DFT results

Calculations on the (1-12) surface of Zr3SnO8 in P-1 with r²SCAN yield a surface energy of 1.24 J m-2. Calculations on the (211) antiperovskite Dy3InN surface with r²SCAN yield a surface energy of 1.49 J m-2. Calculations on the (0001) CdSn2As2 surface in R-3m with r²SCAN yield a surface energy of 0.34 J m-2. With r2SCAN+U, we obtain for the (110) Cr2TeO6 surface in P42/mnm a surface energy of 1.35 J m-2. Calculations on the (10-11) Ti2Be3Zn surface in P63/mmc with r²SCAN yield a surface energy of 2.36 J m-2. With r²SCAN, we obtain for the (331) ScMnPt6 surface in Fm-3m a surface energy of 2.03 J m-2. Calculations on the (130) Ni2PdP surface in Cmcm (without spin polarization) with r²SCAN yield a surface energy of 1.55 J m-2. Calculations on the (141) surface of Ni7Ge4 in Imm2 (no spin) with r²SCAN yield a surface energy of 1.59 J m-2. With r²SCAN, we obtain for the (11-23) Ce2Co15Ga2 surface in R-3m a surface energy of 1.95 J m-2. Calculations on the (100) Sc2MgGe2 surface in P4/mbm with r²SCAN yield a surface energy of 1.30 J m-2. With r²SCAN, we obtain for the (211) Ir2NbAl surface in Fm-3m (remark: perhaps lowered by a distortion) a surface energy of 1.39 J m-2. Calculations on the (20-21) Ti2GeN surface in P63/mmc with r²SCAN yield a surface energy of 1.63 J m-2. With r²SCAN, we obtain for the (103) Ti3N2 surface in Immm a surface energy of 1.79 J m-2. Calculations on the (321) PrMg8Zn4 surface in I4/mmm with r²SCAN yield a surface energy of 1.00 J m-2. Calculations on the (10-14) TaVC2 surface in R-3m with r²SCAN yield a surface energy of 1.52 J m-2. Calculations on the (110) FeB-type hafnium monosilicide surface with r²SCAN yield a surface energy of 1.89 J m-2. With r²SCAN, we obtain for the (011) SrLaNiRuO6 surface in Pc (remark: may be polar) a surface energy of 1.29 J m-2. Calculations on the (210) ordered GaSb0.25As0.75 surface in P-43m with r2SCAN+rVV10 yield a surface energy of 0.99 J m-2. With r²SCAN, we obtain for the (100) MnFeP2 surface in Pmc21 a surface energy of 1.62 J m-2. With r2SCAN+rVV10, we obtain for the (101) surface of Cu4GeP8 in I41/a a surface energy of 1.03 J m-2. Calculations on the (012) DyTaN2 surface in Pnma with r²SCAN yield a surface energy of 1.95 J m-2. With r2SCAN+rVV10, we obtain for the (110) Ag3GeTe4 surface in I-42m a surface energy of 0.43 J m-2. Calculations on the (111) surface of NaSr2AlP3 in C2/m with r2SCAN+rVV10 yield a surface energy of 0.83 J m-2. Calculations on the (100) MgCu2Ga3 surface in P4mm with r²SCAN yield a surface energy of 0.97 J m-2.